Simulation summary

## one Mo atom on a free-standing pristine MoS2 monolayer with the trigonal prismatic 1H structure
RPBE on r²SCAN+rVV10 geometries results
remark: not checked against measurements; the saddle is unconfirmed; a trap on the path costs more to leave; assumes that the spin changes freely
trans-sheet penetration energy barrier measured from the as-landed position: 2.33 eV

## gaseous HfCl4(SMe2)⁻, doublet, anion of: tetrachloro(dimethyl sulfide)hafnium
ωB97X-D3(BJ) results
vibrational zero-point energy: 2.236 eV

## amorphous MoO3 with 4.1 × 10¹⁴ OH/cm² (model of Mo native oxide), reaction O-H* + HfI4 → O-HfI3* + HI, 10 Pa gas pressure, 1.46 nm² cell
transition-state theory on rev-vdW-DF2//r²SCAN+rVV10 results
remark: this method missed its lab check on sticking probabilities; includes a rearrangement of the surface; one patch of a glass that a learned potential made
Arrhenius activation energy referenced to the adsorbed state at 250 °C: 0.48 eV
common logarithm of the forward reaction rate coefficient (per second, from the adsorbed state) at 250 °C: 9.0

## a-Si2N2O with NH2, OH and NH surface densities of 1.7, 3.4 and 3.4 nm⁻², band of the scissor of NH2 bonded to Si (2 modes per cell), cell covering 1.2 square nanometres
r²SCAN+rVV10 results
remark: such values missed their lab check in r2SCAN+rVV10; one small patch, and a learned potential made the glass
lowest harmonic frequency in the band: 1570 cm^-1
harmonic frequency ω of the band's highest-frequency mode: 1581 cm^-1
band position in the harmonic approximation with the electric vector perpendicular to the surface: 1580 cm^-1
harmonic vibrational wavenumber for polarisation in the surface plane: 1574 cm^-1

## clean RuAl(110), C atom (bonded to H, 2 C and Ru; one of 3 alike) of intact adsorbed (2,4-dimethylpentadienyl)(ethylcyclopentadienyl)ruthenium, surface concentration Γ = 1.00 nm⁻²
RPBE ΔSCF on r²SCAN+rVV10 geometries results
remark: not checked against measurements; partly dissociated, with a bond stretched by over 18%
core-level C 1s binding-energy shift (relative to C bonded to H, 2 C and Ru in gaseous Ru(EtCp)(dmpd), 1.43, 1.43 and 2.20 Å from its heavy neighbours, after adding the adsorbate-free surface's work function): -1.21 eV

## SiO2(101) (α-cristobalite, single SiOH: 4.9 nm⁻²), surface O atom (bonded to Si, and to Zr of the adsorbate; 0.4 Å below the adsorbate-free surface's top heavy atom) beside the adsorbed product of the step O-H* + Zr(NMe2)4 → O-Zr(NMe2)3* + HNMe2, surface concentration Γ = 0.61 nm⁻²
r²SCAN ΔSCF on r²SCAN+rVV10 geometries results
remark: its lab check passed, but had no case like this; the product may have lower forms
O 1s core-level binding energy (CLBE, from the surface's pre-adsorption vacuum level, aligned to one measured peak): 536.23 eV
oxygen 1s core-electron binding energy shift (ΔCEBE) from the same level in the substrate: -1.74 eV
initial-state component of the O 1s binding energy shift with respect to the substrate line: -1.00 eV
relaxation contribution to the O 1s chemical shift with respect to the substrate peak: -0.74 eV

## MgO (magnesia), barium-for-magnesium substitution (BaMg), charge q = 0, n_def = 1×10²⁰ cm⁻³
PBEsol (partly with r²SCAN force constants) + T-matrix and Boltzmann transport results
remark: the same calculation in r2SCAN missed its lab check
LTC at room temperature with the defect modelled solely by its mass difference ΔM: 43.4 W/(m K)
lattice thermal conductivity at room temperature with defect scattering from force-constant changes only: 36.3 W/(m K)

## amorphous indium gallium zinc oxide with an atomic ratio of In:Ga:Zn = 2:1:2, Ga atom (bonded to 4 O; 2.76 Å from the defect) at an O vacancy holding two H (charge +2; as one H on metal and a hydroxyl; the missing O was bonded to 1 In, 1 Ga and 2 Zn; nearest metals Zn at 1.8 Å, Zn at 2.0 Å, Ga at 2.2 Å, In at 2.9 Å and Zn at 3.3 Å)
HSE06 on r²SCAN geometries results
remark: such values missed their lab check; a learned potential made the glass
nuclear quadrupole coupling constant C_Q of ⁷¹Ga: -13.8 MHz

## O vacancy near where Al2O3 meets the cation-terminated (001) face of In0.5Ga0.5As, 0.1 Å into the In0.5Ga0.5As from interface 1, the upper cation-terminated (001) face of In0.5Ga0.5As against Al2O3, total charge +2, reaction: H in the O vacancy + H on a nearby anion → the vacancy + H2
HISS + transition-state theory with a kT/h prefactor results
remark: one path at one site in one model; the products have a lower arrangement; not checked against measurements
log10 of the backward rate constant in s⁻¹, including ZPE correction, at 125 °C: 10.4
log10 of the backward rate constant in s⁻¹, including ZPE correction, at 400 °C: 11.6

## amorphous In-Ga-Zn oxide (In:Ga:Zn = 1:3:2), Ga atom (neighbours O at 1.82, 1.86, 1.89 and 2.00 Å; nearest metal Ga at 2.84 Å; 1.82 Å from the defect) at an O vacancy (charge +1; the missing O was bonded to 2 Ga and 1 Zn; nearest metals Ga at 1.7 Å, Ga at 1.8 Å, Zn at 2.0 Å, Ga at 2.7 Å and Zn at 3.4 Å)
DFT-r2SCAN results
remark: not checked against measurements; a learned potential made the glass; this method's Ga and In couplings were 30 to 70% too small in two measured radicals; the isotropic part lacks core polarization; this form is never the stable one in HSE06
A_iso(⁶⁹Ga): 73.7 MHz
principal hyperfine parameter A_ii(⁶⁹Ga), smallest by absolute value: 61.9 MHz
gallium-69 principal hyperfine parameter A of intermediate magnitude: 64.5 MHz
largest-magnitude ⁶⁹Ga A-tensor principal component: 94.8 MHz

## the gas-phase reaction Ru(CH2CHCHCH2)(CO)3 → Ru(CO)3 + CH2CHCHCH2
optB88-vdW//PBE0-D3(BJ) results
remark: not checked against measurements
ΔH_298K of reaction: 247.1 kJ/mol

## L12 NbRu3 (space group Pm-3m)
DFT-r2SCAN results
a-axis lattice constant: 3.872 Å